optB88-vdW gives a sheet of Pb3Ge5S3Se5 (on the lattice of Sn3Ge5S3Se5) (remark: doubtful) a conduction band minimum below the vacuum level of 4.44 eV.

PW91 predicts that CaMoO₃ [Cmcm, orthorhombic] (remark: doubtful: it includes the strain energy of another functional's geometry) has an enthalpy of formation of -2.34 eV/atom. Experiment gives CaMoO3 (Pnma) a formation enthalpy of -296 kcal/mol (298 K).